Within HSE06, a sheet of Pt2SSe3 (remark: doubtful) is found to have a CBM depth below vacuum of 4.1 eV.
Within PBEsol, a sheet of GeNBr (on the lattice of TiNBr) is found to have a CBM depth below vacuum of 5.4 eV.
Within HSE06, a sheet of HfNBr is found to have a CBM depth below vacuum of 3.7 eV.
Within r2SCAN+rVV10, a sheet of WTeSe is found to have a CBM depth below vacuum of 3.7 eV.
Within LDA, a sheet of InI (+0.5% uniaxial strain in its plane, at right angles to a shortest lattice vector) is found to have a CBM depth below vacuum of 3.0 eV.
A sheet of Sb3InSe2Te4 was studied in LDA (remark: doubtful), where its CBM depth below vacuum equals 4.8 eV.
A sheet of MoW3S2Se6 was studied in LAK (remark: doubtful), where its CBM depth below vacuum equals 3.7 eV.
Within PBE, a sheet of Ge2SSe (+2.4% biaxial strain in its plane) is found to have a CBM depth below vacuum of 3.5 eV.
Within PBE, a sheet of W2MoS3Se3 (+2.4% uniaxial strain in its plane, at right angles to a shortest lattice vector) (remark: doubtful) is found to have a CBM depth below vacuum of 3.7 eV.
Within PBE, a sheet of Al2InGaTeSe3 (+1% biaxial strain in its plane) (remark: doubtful) is found to have a CBM depth below vacuum of 4.0 eV.
A sheet of BiAsSTe2 (on the lattice of BiSbSTe2) was studied in LDA (remark: doubtful), where its CBM depth below vacuum equals 4.8 eV.
Within r2SCAN, a sheet of Hf2S3Se is found to have a CBM depth below vacuum of 5.1 eV.
A sheet of WMoTe4 was studied in RPBE, where its CBM depth below vacuum equals 3.7 eV.
Within PBEsol, a sheet of CdSn5O6 (on the lattice of MgSn5O6) (remark: doubtful) is found to have a CBM depth below vacuum of 3.5 eV.
A sheet of In2TeSe (+2% biaxial strain in its plane) was studied in PBE+D3(BJ) (remark: doubtful), where its CBM depth below vacuum equals 4.0 eV.
Within PBEsol, a sheet of SnSe is found to have a CBM depth below vacuum of 3.5 eV.
A sheet of GeBi2Te4 was studied in PBE0@PBE, where its CBM depth below vacuum equals 3.7 eV.
A sheet of As2SeS2 (+2% biaxial strain in its plane) was studied in BLYP, where its CBM depth below vacuum equals 3.4 eV.
Within HSE06, a sheet of MoSSe (+1.2% uniaxial strain along a shortest lattice vector) (remark: doubtful) is found to have a CBM depth below vacuum of 3.7 eV.
A sheet of WSe2 was studied in revPBE, where its CBM depth below vacuum equals 3.5 eV.
A sheet of ZnHgBr4 (+2.4% biaxial strain in its plane) was studied in PBEsol, where its CBM depth below vacuum equals 4.8 eV.
Within r2SCAN, a sheet of BiSb3Se3Te3 (remark: doubtful) is found to have a CBM depth below vacuum of 4.6 eV.
A sheet of RuNiF6 was studied in PBEsol (remark: not the ground state), where its CBM depth below vacuum equals 6.8 eV.
Within PBEsol, a sheet of TlGaTe2 (-1.5% uniaxial strain in its plane, at right angles to a shortest lattice vector) (remark: doubtful) is found to have a CBM depth below vacuum of 4.1 eV.
Within PBEsol+D3, a sheet of PbHgSe2 (+1.5% biaxial strain in its plane) is found to have a CBM depth below vacuum of 5.4 eV.
A sheet of Sn3PbO4 (+1.6% uniaxial strain in its plane, at right angles to a shortest lattice vector, other dimensions held) was studied in PBEsol (remark: doubtful), where its CBM depth below vacuum equals 2.8 eV.
Within PBE, a sheet of HfTiS6 (remark: doubtful) is found to have a CBM depth below vacuum of 5.2 eV.
A sheet of W2SSe3 was studied in HSE06@PBE (remark: doubtful), where its CBM depth below vacuum equals 3.5 eV.
Within PBE, a sheet of PbSe is found to have a CBM depth below vacuum of 3.3 eV.
A sheet of B2PN was studied in HSE06, where its CBM depth below vacuum equals 2.8 eV.
A sheet of InGaSe2 was studied in PBEsol (remark: doubtful), where its CBM depth below vacuum equals 4.3 eV.
Within HSE06@PBE, a sheet of MoSe2 (+1.2% uniaxial strain in its plane, at right angles to a shortest lattice vector) is found to have a CBM depth below vacuum of 3.6 eV.